Crystal & Symmetry & measured & Functional & Remark & Calculated band gap [eV] \\
\hline
Ag3SnTe3 & R-3 & - & HSE & - & 0.99 \\
Cu₄Ge₄Ho₃ & Immm, #71 & - & r²SCAN & 4f levels left out & 0.00 \\
Cu₆NbTaTe₈ & P4̄m2, #115 & - & HSE & - & 1.62 \\
germanium ditelluride & P2₁/c, #14 & GeTe2 (phase not stated): optical gap 0.82 eV (film, annealed at 100 °C, partly crystallised, Tauc plot) & rev-vdW-DF2 & - & 0.00 \\